DFT results

- TiTa2NbCo8 intermetallic (space group P3m1, trigonal), neutral antisite Nb on the Ta sublattice (next to 12 Co, 1 Nb and 3 Ti), supercell of 36 atoms: PBEsol density of electronic states g(E) within roughly 0.4 eV on either side of the Fermi level 1.404 states/eV per atom, spin polarization near the Fermi level -7.46 %, cell spin magnetic moment 9.645 Bohr magnetons, largest single-site spin moment (m_max) 0.622 Bohr magnetons
- ZrTiN2 (zirconium titanium nitride) (space group R-3m, rhombohedral), neutral missing Ti atom, supercell of 28 atoms: r2SCAN density of electronic states g(E) within roughly 0.4 eV on either side of the Fermi level 0.284 states/eV per atom
- C15b Laves phase SnCu4Mg, Pd substituting for Cu, 1 out of 16: PBE density of electronic states g(E) within roughly 0.4 eV on either side of the Fermi level 0.253 states/eV per atom
- rock-salt NbC (space group Fm-3m): WC density of electronic states g(E) within roughly 0.4 eV on either side of the Fermi level 0.360 states/eV per atom
- InAl3C3 (space group P-6m2), N substituting for C (4-fold site), 8.33% N: rSCAN density of electronic states g(E) within roughly 0.4 eV on either side of the Fermi level 0.187 states/eV per atom
- Co3NiSi8 (cobalt nickel silicide) (space group Pm-3m, cubic), neutral missing Si atom, supercell of 24 atoms: PBEsol density of electronic states g(E) within roughly 0.4 eV on either side of the Fermi level 0.385 states/eV per atom
- Sn3SiGe4 (space group Fmm2, orthorhombic): r2SCAN density of electronic states g(E) within roughly 0.4 eV on either side of the Fermi level 0.046 states/eV per atom, energy of mixing ΔE_mix (reference states: SnGe and SiGe, both in space group Pmma) 22.23 meV/atom
- TiMoS4 (titanium molybdenum sulfide) (space group P-6m2, hexagonal): r2SCAN+rVV10 (remark: doubtful) density of electronic states g(E) within roughly 0.4 eV on either side of the Fermi level 0.173 states/eV per atom
- SnSi2 (space group P3m1), Sb substituting for Sn (site 1 of 4), 1 in 12: r2SCAN+D3(BJ) density of electronic states g(E) within roughly 0.4 eV on either side of the Fermi level 0.181 states/eV per atom
- CoNi3Si8 (space group Pmmm), neutral Co-on-Ni antisite (site 1 of 2), 24-atom cell: PBE density of electronic states g(E) within roughly 0.4 eV on either side of the Fermi level 0.172 states/eV per atom
- WMoN2 (tungsten molybdenum nitride) (space group P-6m2, hexagonal), O substituting for N, +1% equibiaxial strain parallel to (0001), O doping level 5.56%: PBE density of electronic states g(E) within roughly 0.4 eV on either side of the Fermi level 0.526 states/eV per atom
- Cu3Al (space group Pmmn): PBE+D3 density of electronic states g(E) within roughly 0.4 eV on either side of the Fermi level 0.301 states/eV per atom
- WMoGeSi3 (space group P4mm), under +2% of biaxial strain in the (001) plane: PBE density of electronic states g(E) within roughly 0.4 eV on either side of the Fermi level 0.149 states/eV per atom
- VNbS4 (vanadium niobium sulfide) (space group P-6m2, hexagonal), Ru substituting for Nb, 1 out of 4: PBE density of electronic states g(E) within roughly 0.4 eV on either side of the Fermi level 0.330 states/eV per atom, spin polarization near the Fermi level -22.60 %, cell spin magnetic moment 3.716 Bohr magnetons, largest single-site spin moment (m_max) 1.153 Bohr magnetons
- zinc blende SnGe, B substituting for Sn, 1 out of 16: PBEsol (remark: doubtful) density of electronic states g(E) within roughly 0.4 eV on either side of the Fermi level 0.119 states/eV per atom
- NbWMo2Se8 (niobium tungsten molybdenum selenide) (space group Pmm2, orthorhombic), neutral missing Mo atom (site 1 of 2), supercell of 24 atoms: r2SCAN+D3(BJ) density of electronic states g(E) within roughly 0.4 eV on either side of the Fermi level 0.553 states/eV per atom
- V2AsP (space group Amm2, orthorhombic): PBEsol density of electronic states g(E) within roughly 0.4 eV on either side of the Fermi level 0.684 states/eV per atom, energy of mixing ΔE_mix (reference states: VP and VAs, both in space group P63/mmc) 7.695 meV/atom
- Na2FeCdAs2 (sodium iron cadmium arsenide) (space group P-4m2, tetragonal): PBE density of electronic states g(E) within roughly 0.4 eV on either side of the Fermi level 0.625 states/eV per atom, spin polarization near the Fermi level -66.11 %, largest single-site spin moment (m_max) 3.055 Bohr magnetons
- Hf2W2C3 (hafnium tungsten carbide) (space group R-3m, rhombohedral), P substituting for C (next to 3 Hf and 3 W), 1 out of 12: PBE density of electronic states g(E) within roughly 0.4 eV on either side of the Fermi level 0.483 states/eV per atom
- MoTaCN (space group P3m1, trigonal): r2SCAN density of electronic states g(E) within roughly 0.4 eV on either side of the Fermi level 0.314 states/eV per atom
- L10 AuPd: LDA (remark: doubtful) density of electronic states g(E) within roughly 0.4 eV on either side of the Fermi level 0.688 states/eV per atom
- Hf3ZrC3N (space group R3m), Cl substituting for C (site 3 of 3), 1 in 12: AM05 density of electronic states g(E) within roughly 0.4 eV on either side of the Fermi level 0.232 states/eV per atom
- TaNb2C3 (tantalum niobium carbide) (space group Immm, orthorhombic), Pb substituting for Ta, +2% biaxial strain in the (001) plane (cubic {110}), 1 in 5 substituted: PBE density of electronic states g(E) within roughly 0.4 eV on either side of the Fermi level 0.306 states/eV per atom
- 1T-TiSe2 (space group P-3m1, trigonal), As substituting for Se, 12.5% As-doped: r2SCAN+D3(BJ) density of electronic states g(E) within roughly 0.4 eV on either side of the Fermi level 0.264 states/eV per atom
- Cu15Al4 intermetallic (space group P4/mmm, tetragonal), Zn substituting for Al (site 2 of 2), 12.5% Zn-doped: r2SCAN density of electronic states g(E) within roughly 0.4 eV on either side of the Fermi level 0.300 states/eV per atom
- Ti2Al5 (space group R-3m): PW91 density of electronic states g(E) within roughly 0.4 eV on either side of the Fermi level 0.652 states/eV per atom
- MoNiP (molybdenum nickel phosphide) (space group P-62m, hexagonal): PBEsol density of electronic states g(E) within roughly 0.4 eV on either side of the Fermi level 0.653 states/eV per atom
- C15 Zn2Mg: PBEsol (remark: doubtful: the k-mesh, or the interpolation on it, may be too coarse) density of electronic states g(E) within roughly 0.4 eV on either side of the Fermi level 0.296 states/eV per atom
- Heusler TiFe2Sn (space group Fm-3m): PBEsol density of electronic states g(E) within roughly 0.4 eV on either side of the Fermi level 0.508 states/eV per atom
- PtCoO2 (platinum cobalt oxide) (space group R-3m, rhombohedral), neutral H interstitial, supercell of 28 atoms: PBEsol (remark: doubtful: the average over energy may be far from the value at the Fermi level itself, and can even change the other way) density of electronic states g(E) within roughly 0.4 eV on either side of the Fermi level 0.250 states/eV per atom
- orthorhombic PtSi (space group Pnma), neutral Pt vacancy, under -2% of biaxial strain in the (001) plane, 32-atom cell: r2SCAN density of electronic states g(E) within roughly 0.4 eV on either side of the Fermi level 0.234 states/eV per atom
- NbTa2Si6 (niobium tantalum silicide) (space group C222, orthorhombic): r2SCAN density of electronic states g(E) within roughly 0.4 eV on either side of the Fermi level 0.289 states/eV per atom